Calculated properties

| Compound | Symmetry | Case | Theory | Result |
|---|---|---|---|---|
| orthorhombic Zn3Rb3H2F7 | Pmmm | - | r2SCAN+rVV10 | density 4.83 g/cm³; energy above competing phases 72 meV/atom; cohesive energy 3.47 eV/atom |
| RhSi | Pnma | - | PBEsol | calculated band gap 0.00 eV |
| tetragonal TlNa2SbS4 | P-42_1c | - | r2SCAN+rVV10 | density 4.25 g/cm³; energy above competing phases -15 meV/atom; cohesive energy 3.24 eV/atom |
| hexagonal SnIrTh | P-62m | - | r2SCAN | net magnetic moment 0.00 μB/atom |
| trigonal Al3Tl4Ge3O12Cl | P3 | - | r2SCAN | net magnetic moment 0.00 μB/atom |
| cubic PdLaH3 | Pm-3m | - | r2SCAN | density 7.29 g/cm³; energy above competing phases 67 meV/atom; cohesive energy 3.57 eV/atom; states at Fermi level 0.28 per eV per atom |
| cubic Au3Rb4Cl | Im-3m | - | r2SCAN+rVV10 | volume 32.1 Å³/atom |
| tetragonal CuCoNb4 | P4/mcc | - | isotropic Eliashberg theory in r2SCAN | superconducting temperature by isotropic Eliashberg theory 9.0 K |
| tetragonal Li12NaKS7 | P4/nmm | - | r2SCAN+rVV10 | density 1.79 g/cm³; energy above competing phases 5 meV/atom; cohesive energy 3.53 eV/atom |
| trigonal SiCF2 | P3m1 | - | r2SCAN | volume 12.9 Å³/atom |
| Rb4Sb2O5 | P21/m | - | r2SCAN | electronic permittivity by r2SCAN 3.15 |
| tetragonal PtMgBaK3 | P4/nmm | - | r2SCAN | density 2.57 g/cm³; cohesive energy 2.35 eV/atom; states at Fermi level 0.572 per eV per atom |
| KNa2Sb | Fm-3m | - | HSE06 | net magnetic moment 0.00 μB/atom |
| PtInAl | R-3m | wavelength: 633, thickness: 10 | PBEsol, from the optical spectrum | plasma energy of the free electrons 7.49 eV |
| monoclinic SrS4O13 | C2/c | - | a learned potential, on a structure that the potential relaxed and DFT didn't | volume by a learned potential, on a structure that it relaxed and DFT didn't 14.33 Å³ per atom; formation energy by a learned potential, on a structure that it relaxed and DFT didn't -1.680 eV per atom; energy above rivals by a learned potential, on a structure that it relaxed and DFT didn't 23 meV per atom |
| orthorhombic In2O2ICl | Pmm2 | - | r2SCAN+rVV10 | net magnetic moment 0.00 μB/atom |